DFT results

formula & symmetry & case & theory & remark & smallest-magnitude principal component of A(³³S) [MHz] & sulfur-33 hyperfine interaction principal value of second-largest magnitude [MHz] & ³³S A-tensor eigenvalue with the largest absolute value [MHz] \\
\hline
BN & F-43m & S on N's site next to interstitial H, charge +1, spin 1/2, about Cs symmetry, nucleus: S with 4 B at 1.72 to 1.80 Å, part of the defect, 1.72 Å from the atom with the most spin & DFT-HSE06 & this charge is never the stable one; the isotropic part lacks core polarization & -13.1 & -14.2 & -17.4 \\